Within ωB97X-D3(BJ), the encounter complex for gas-phase conversion of PtH3F3 and BH3 into PtH4F2 and BH2F by ligand exchange (triplet spin state) (remark: a species has a lower, rearranged form) is found to have a S − S(separated reactants) at 298 K and 1 bar of -134.4 J/(mol K).
the product complex of the gas-phase ligand exchange NbI5 + Al(C2H5)3 → Nb(C2H5)I4 + Al(C2H5)2I (singlet) was studied in ωB97X-D3(BJ), where its S − S(separated reactants) at 298 K and 1 bar equals -205.7 J/(mol K), its internuclear distance R(I–Al) of the additional bond between the two reactant fragments equals 2.65 Å, its I-Al Mayer bond order (extra bond between the reactants) equals 0.59 and its Hirshfeld charge of the first reactant fragment equals 0.15 e.
the product complex of the gas-phase abstraction Cu(iPr-amd) + NH2 → Cu(CH3CH(CH3)NC(CH3)NC(CH3)CH3) + NH3 (doublet; iPr-amd: N,N'-diisopropylacetamidinate) was studied in ωB97X-D3(BJ), where its S − S(separated reactants) at 298 K and 1 bar equals -132.2 J/(mol K), its internuclear distance R(Cu–N) of the additional bond between the two reactant fragments equals 1.97 Å, its Cu-N Mayer bond order (extra bond between the reactants) equals 0.50, its Hirshfeld charge of the first reactant fragment equals -0.05 e and its α minus β electron population on the first reactant's atoms equals 0.98.
Within ωB97X-D3(BJ), the entrance-channel complex of the gas-phase Nb(CH3)3Cl2 + Cl → Nb(CH2)(CH3)2Cl2 + HCl abstraction (calculated as a doublet) is found to have a S − S(separated reactants) at 298 K and 1 bar of -125.2 J/(mol K), an internuclear distance R(Nb–Cl) of the additional bond between the two reactant fragments of 2.55 Å, a Nb-Cl Mayer bond order (extra bond between the reactants) of 0.60, an internuclear distance R(Cl–Cl) of the extra bond between the two reacting species of 2.49 Å, an additional inter-reactant Cl–Cl bond order (Mayer) of 0.47 and a Hirshfeld charge of the first reactant fragment of 0.06 e.
the product complex (PC) for the ligand exchange InH(CH3)2(g) + BH3(g) → InH2(CH3)(g) + BH2CH3(g) (total electron spin 0) was studied in ωB97X-D3(BJ), where its S − S(separated reactants) at 298 K and 1 bar equals -153.9 J/(mol K), its internuclear distance R(In–B) of the additional bond between the two reactant fragments equals 2.41 Å, its In-B Mayer bond order (extra bond between the reactants) equals 0.32, its internuclear distance R(In–H) of the additional bond between the two reactant fragments equals 1.96 Å, its In-H Mayer bond order (extra bond between the reactants) equals 0.34 and its Hirshfeld charge of the first reactant fragment equals 0.23 e.
Within ωB97X-D3(BJ), an intermediate of the gas-phase protolysis Ti(N(CH3)2)3Cp + HI → Ti(N(CH3)2)2CpI + HN(CH3)2 (singlet spin state, no reacting bonds other than Ti–N (old) and H–N (new)) is found to have a S − S(separated reactants) at 298 K and 1 bar of -164.7 J/(mol K) and a Hirshfeld charge of the first reactant fragment of 0.52 e.
an intermediate in the gas-phase exchange of ligands between CuI and BCl3 to give CuCl and BCl2I (singlet state, after bond formation but before bond cleavage) was studied in ωB97X-D3(BJ), where its S − S(separated reactants) at 298 K and 1 bar equals -134.9 J/(mol K) and its Hirshfeld charge of the first reactant fragment equals 0.30 e.
the product complex (PC) for the ligand exchange PtF6(g) + SiH2Cl2(g) → PtHF5(g) + SiHCl2F(g) (triplet spin state) was studied in ωB97X-D3(BJ), where its S − S(separated reactants) at 298 K and 1 bar equals -89.7 J/(mol K), its Hirshfeld charge of the first reactant fragment equals -0.28 e and its α minus β electron population on the first reactant's atoms equals 2.01.
Within ωB97X-D3(BJ), the reactant complex of the gas-phase ligand exchange Cu(acac)2 + SiH(CH3)3 → CuH(acac) + Si(CH3)3(OC(CH3)(CHC(CH3)(O))) (doublet; acac: acetylacetonate) is found to have a S − S(separated reactants) at 298 K and 1 bar of -150.1 J/(mol K), a Hirshfeld charge of the first reactant fragment of 0.03 e and an α minus β electron population on the first reactant's atoms of 1.01.
the reactant complex of the gas-phase abstraction Rh(Me-amd)(CO)2 + F → Rh(CH3NC(CH3)NCH2)(CO)2 + HF (doublet; Me-amd: N,N'-dimethylacetamidinate) was studied in ωB97X-D3(BJ), where its S − S(separated reactants) at 298 K and 1 bar equals -118.9 J/(mol K), its internuclear distance R(Rh–F) of the additional bond between the two reactant fragments equals 1.97 Å, its Rh-F Mayer bond order (extra bond between the reactants) equals 0.67, its Hirshfeld charge of the first reactant fragment equals 0.40 e and its α minus β electron population on the first reactant's atoms equals 0.97.
the reactant complex of the gas-phase ligand exchange Cu(iPr-amd) + SiCl4 → CuCl + SiCl3N(C(CH3)(NCH(CH3)2))(CH(CH3)2) (singlet; iPr-amd: N,N'-diisopropylacetamidinate) was studied in ωB97X-D3(BJ), where its S − S(separated reactants) at 298 K and 1 bar equals -153.5 J/(mol K) and its Hirshfeld charge of the first reactant fragment equals -0.14 e.
the reactant complex of the gas-phase protolysis Ti(N(CH3)2)3Cp + CH3OH → Ti(N(CH3)2)3(CH3O) + CpH (total electron spin 0) was studied in ωB97X-D3(BJ), where its S − S(separated reactants) at 298 K and 1 bar equals -162.9 J/(mol K) and its Hirshfeld charge of the first reactant fragment equals 0.06 e.
Within ωB97X-D3(BJ), the reactant complex of the gas-phase ligand exchange Ti(CH3)CpCl2 + Al(CH3)3 → Ti(CH3)2CpCl + Al(CH3)2Cl (singlet) is found to have a S − S(separated reactants) at 298 K and 1 bar of -174.2 J/(mol K) and a Hirshfeld charge of the first reactant fragment of 0.25 e.
Within ωB97X-D3(BJ), the product complex of the gas-phase ligand exchange Ta(CH3)4Cl + Al(CH3)3 → Ta(CH3)5 + Al(CH3)2Cl (singlet) is found to have a S − S(separated reactants) at 298 K and 1 bar of -215.8 J/(mol K) and a Hirshfeld charge of the first reactant fragment of 0.07 e.
the reactant complex of the gas-phase protolysis Ru(Me-amd)2(CO)2 + N2H4 → Ru(Me-amd)(NH2NH)(CO)2 + HMe-amd (singlet; HMe-amd: N,N'-dimethylacetamidine, Me-amd: N,N'-dimethylacetamidinate) was studied in ωB97X-D3(BJ), where its S − S(separated reactants) at 298 K and 1 bar equals -194.9 J/(mol K) and its Hirshfeld charge of the first reactant fragment equals -0.12 e.
an intermediate of the gas-phase ligand exchange Ta((CH3)3CN)(N(CH3)2)3 + Al(CH3)2Cl → Ta((CH3)3CN)(N(CH3)2)2Cl + Al(N(CH3)2)(CH3)2 (singlet state, after bond formation but before bond cleavage) was studied in ωB97X-D3(BJ), where its S − S(separated reactants) at 298 K and 1 bar equals -211.7 J/(mol K) and its Hirshfeld charge of the first reactant fragment equals 0.12 e.